DFT results

Within rev-vdW-DF2, the reaction Ru(chd)(CO)3* → Ru(cyclo[CH2CHCHCHCHCH])(CO)3* + H* on Ru(0001) (chd: 1,3-cyclohexadiene) is found to have a C-H bond length in the transition state (breaking bond) of 1.42 Å, a ν‡ (magnitude of the imaginary frequency, fixed slab) of 760 cm⁻¹, a net Bader charge of the adsorbate at the transition state of -1.11 e and a ZPE(TS) − ZPE(reactant state) of -0.24 eV.
the CH$_{2}$C(O)CHC(CH$_{2}$)O + O → CH$_{2}$C(O)CHC(CH)O + OH reaction with all species adsorbed on Rh(111) was studied in rev-vdW-DF2, where its C-H bond length in the transition state (breaking bond) equals 1.53 Å, its H-O separation at the saddle point for the nascent bond equals 1.13 Å, its ν‡ (magnitude of the imaginary frequency, fixed slab) equals 944 cm⁻¹, its net Bader charge of the adsorbate at the transition state equals -1.35 e and its ZPE(TS) − ZPE(reactant state) equals -0.18 eV.
conversion of the ring species cyclo[CCHCHCHCHCH]* to cyclo[CCCHCHCHCH]* with release of H* onto Mo(110) was studied in rev-vdW-DF2, where its C-H bond length in the transition state (breaking bond) equals 1.52 Å, its ν‡ (magnitude of the imaginary frequency, fixed slab) equals 1023 cm⁻¹, its net Bader charge of the adsorbate at the transition state equals -1.56 e and its ZPE(TS) − ZPE(reactant state) equals -0.15 eV.
Within rev-vdW-DF2, (CH$_{3}$)$_{3}$CNH$_{2}$(a) → CH$_{3}$C(CH$_{2}$)(CH$_{3}$)NH$_{2}$(a) + H(a) on the Ir(111) surface with a preadsorbed fluorine density of 11.6 atoms/nm² (periodic surface cell of 1.03 square nanometres) is found to have a C-H bond length in the transition state (breaking bond) of 1.61 Å, a ν‡ (magnitude of the imaginary frequency, fixed slab) of 805 cm⁻¹, a net Bader charge of the adsorbate at the transition state of 0.66 e and a ZPE(TS) − ZPE(reactant state) of -0.10 eV.